Calculated properties

When 1T-SnSe2 (P-3m1) (-1% biaxial strain in the (0001) plane) is calculated with PBE+D3(BJ), the lowest optical phonon at the zone centre (negative if imaginary) is 122.3 cm⁻¹.
When Ba2ZrTiO6 (Fm-3m) is calculated with PBEsol, the lowest optical phonon at the zone centre (negative if imaginary) is 107.2 cm⁻¹.
When cubic Laves phase MgZn$_{2}$ is calculated with MACE-MPA-0 (machine-learned potential), the lowest optical phonon at the zone centre (negative if imaginary) is 60.23 cm⁻¹.
We ran MACE-MPA-0 (machine-learned potential) on Ba2 Si3 (Imm2, No. 44) and found that its lowest optical phonon at the zone centre (negative if imaginary) is 59.06 cm⁻¹.
When N2 Si1 Zn1 (P3m1, No. 156) (uniaxial strain ε = -1% along [0001]) is calculated with PBEsol, the lowest optical phonon at the zone centre (negative if imaginary) is 160.9 cm⁻¹.
We ran PBEsol on Hg1 Li2 Pb1 (P6$_{3}$/mmc, No. 194) (at the lattice parameters of Li$_{2}$MgPb) (remark: doubtful: differences from other cells or methods may come from unequal k-meshes, smearings or other settings) and found that its lowest optical phonon at the zone centre (negative if imaginary) is -50.39 cm⁻¹.
We ran vdW-DF-C09 on NiAs-type TiS and found that its lowest optical phonon at the zone centre (negative if imaginary) is 249.5 cm⁻¹.
We ran r2SCAN on CuPt-ordered InGaP2 (R3m) and found that its lowest optical phonon at the zone centre (negative if imaginary) is 64.01 cm⁻¹.
We ran MACE-MPA-0 (machine-learned potential) on Ag1 Co2 Ni1 (R3m, No. 160) and found that its lowest optical phonon at the zone centre (negative if imaginary) is 64.03 cm⁻¹.
When CdHg2Se3 (Cm) is calculated with Stillinger-Weber (force field), the lowest optical phonon at the zone centre (negative if imaginary) is 52.77 cm⁻¹.
We ran optB88-vdW on Mo1 S1 Te1 (R3m, No. 160) and found that its lowest optical phonon at the zone centre (negative if imaginary) is 153.9 cm⁻¹.
When beta-GaN (ε = +2.4% along [001], all other strain components zero) is calculated with Tersoff (force field), the lowest optical phonon at the zone centre (negative if imaginary) is 758.5 cm⁻¹.
We ran MACE-MPA-0 (machine-learned potential) on ordered Hf$_{0.5}$Zr$_{0.5}$NbN$_{2}$ (Pmm2, No. 25) and found that its lowest optical phonon at the zone centre (negative if imaginary) is 141.8 cm⁻¹.
We ran PBEsol on K2S3 (Cmc21) (-3% biaxial strain in the (001) plane) and found that its lowest optical phonon at the zone centre (negative if imaginary) is 60.60 cm⁻¹.
When Cd1 Se1 Sn2 Te2 (P3m1, No. 156) is calculated with PBE, the lowest optical phonon at the zone centre (negative if imaginary) is 32.48 cm⁻¹.
When Al5 Cu1 Ni1 (R3m, No. 160) is calculated with EAM (force field), the lowest optical phonon at the zone centre (negative if imaginary) is 50.27 cm⁻¹.
When F1 P1 Sn1 Zn1 (P4/mmm, No. 123) is calculated with PBE, the lowest optical phonon at the zone centre (negative if imaginary) is -55.88 cm⁻¹.
We ran MACE-MPA-0 (machine-learned potential) on N5 Nb2 Ti3 (I4/mmm, No. 139) and found that its lowest optical phonon at the zone centre (negative if imaginary) is 72.12 cm⁻¹.
We ran PBEsol on Cr3 Re1 (P4/mmm, No. 123) and found that its lowest optical phonon at the zone centre (negative if imaginary) is 112.5 cm⁻¹.
We ran PET-OMat-S (machine-learned potential) on C2 Nb1 Si1 (P6$_{3}$mc, No. 186) and found that its lowest optical phonon at the zone centre (negative if imaginary) is 81.04 cm⁻¹.
We ran PBE+D3(BJ) on ordered AlAs$_{0.5}$Sb$_{0.5}$ (R3m, No. 160) and found that its lowest optical phonon at the zone centre (negative if imaginary) is 58.36 cm⁻¹.
When ordered Rb$_{0.5}$Na$_{0.5}$O$_{4}$I (R3m, No. 160) is calculated with MACE-MPA-0+D3(BJ) (machine-learned potential) (remark: doubtful: it relaxed to a cell whose proportions differ from the given one's by over 8%), the lowest optical phonon at the zone centre (negative if imaginary) is -85.41 cm⁻¹.
When Al1 Sb1 (P4/mmm, No. 123) is calculated with PBEsol, the lowest optical phonon at the zone centre (negative if imaginary) is 112.4 cm⁻¹.
We ran PBE+D3 on Br2 Cl1 Cs1 Pb1 (P4/mmm, No. 123) and found that its lowest optical phonon at the zone centre (negative if imaginary) is -26.09 cm⁻¹.